1. 3C-carborundum, Cr-for-C substitution (Cr_C), charge state +2, 2 unpaired electrons, off-site Cr resembling a vacancy-interstitial pair: HSE06 (partly with r2SCAN force constants) + T-matrix (remark: not checked against measurements; the defect's scattering is probably a little low; a charged defect's resonance can depend on the cell's size; leaves out scattering by the defect's spin or reorientation; from a small supercell, whose images affect the defect strongly; the force constants are rough) f_res,min from the phonon scattering phase shifts, sharp or broad resonance 3.4 THz